Computed values

gaseous Fe(CO)4(NMe3)⁺, doublet, cation of: tetracarbonyl(trimethylamine)iron by ωB97X-D3(BJ) => largest C-Fe-N angle 166 degrees